First-principles data

| Crystal | Space group | System | lab value | Functional | Remark | Result |
|---|---|---|---|---|---|---|
| silver mercuric iodide | I-4, no. 82 | (001)-plane biaxial strain: +2.4% | - | PBEsol | doubtful | orientationally averaged electronic relative permittivity εr,∞ 6.000; long-wavelength index of refraction (isotropic average) 2.449 |
| 3C-aluminium nitride | - | - | electronic permittivity 4.2 (zinc blende); AlN (P63mc): refractive index 2.1 (infrared) | PBE | - | orientationally averaged electronic relative permittivity εr,∞ 4.617; long-wavelength index of refraction (isotropic average) 2.149; birefringence (ne − no) 0.000 |
| orthorhombic perovskite rubidium niobate | - | - | - | LDA | - | orientationally averaged electronic relative permittivity εr,∞ 5.371 |
| lithium oxide chloride | Pm-3m, no. 221 | (111)-plane biaxial strain: +2.25%, cell clamped out of plane | - | LDA | - | orientationally averaged electronic relative permittivity εr,∞ 3.218 |